First-principles data

a 6-atom Ru cluster on a free monolayer of MoS2, with one top S in 16 missing, lowest form found, unreacted with the surface; rev-vdW-DF2 (remark: the same calculation in r2SCAN+rVV10 missed its lab check; each separated part has a vacancy of its own; rests on an intact structure that is metastable against reacting with the surface); binding energy relative to separate adsorbed clusters of 4 and 2 atoms (positive if bound): 1.26 eV
cluster of 6 Ni atoms on a MoSe₂ monolayer, most stable structure located, not reacted with the substrate; HSE06+D3(BJ)//r2SCAN+rVV10 (remark: the same calculation in r2SCAN+rVV10 missed its lab check; rests on an intact structure that is metastable against reacting with the surface); binding energy relative to separate adsorbed clusters of 4 and 2 atoms (positive if bound): 1.45 eV